According to r2SCAN+rVV10, MnTiTe4 (space group P2/m, monoclinic) has a 3d orbital population per Mn atom (occupied states) of 5.5, a mean energy of the filled manganese 3d states measured from the Fermi level of -3.36 eV, a 3d orbital population per Ti atom (occupied states) of 2.8, a mean energy of the filled titanium 3d states measured from the Fermi level of -2.25 eV, a 5s orbital population per Te atom (occupied states) of 1.9 and a mean energy of the filled tellurium 5s states measured from the Fermi level of -11.16 eV. According to r2SCAN, LaRhGe2 (space group Immm, orthorhombic) has a 4s orbital population per Ge atom (occupied states) of 1.4, a mean energy of the filled germanium 4s states measured from the Fermi level of -8.48 eV, a 4p orbital population per Ge atom (occupied states) of 2.7 and a mean energy of the filled germanium 4p states measured from the Fermi level of -2.75 eV. According to r2SCAN, TlY(SeO4)2 (space group P-3m1, trigonal) has a 4p orbital population per Se atom (occupied states) of 1.4, a Se 4p-band center vs. VBM (occupied states) of -5.17 eV, a 2p orbital population per O atom (occupied states) of 4.9 and an O 2p-band center vs. VBM (occupied states) of -1.96 eV. At the r2SCAN level, Co2NiZnN (space group P4/mmm, tetragonal) shows a 3d orbital population per Co atom (occupied states) of 7.8, a mean energy of the filled cobalt 3d states measured from the Fermi level of -2.51 eV, a 3d orbital population per Ni atom (occupied states) of 8.8, a mean energy of the filled nickel 3d states measured from the Fermi level of -2.41 eV, a 3d orbital population per Zn atom (occupied states) of 10 and a mean energy of the filled zinc 3d states measured from the Fermi level of -7.55 eV.